First-principles data

* CdO (P6<sub>3</sub>/mmc), (0001) slab, 9.5 Å film: GGA-PBEsol valence band maximum below the vacuum level 5.38 eV
* Mo4Rh5Zn (P4/mmm), (101) surface, 10.8 Å film: GGA-PBEsol density of states N(E) averaged over approximately E<sub>F</sub> ± 0.2 eV 0.802 states/eV per atom
* Cu<sub>2</sub>USr<sub>2</sub>S<sub>5</sub> (C2/m), (010) slab, 3.9 Å film: HSE calculated electronic band gap 2.50 eV
* IrBiTe (P213), (001) surface, 13.0 Å film: HSE12 calculated electronic band gap 0.78 eV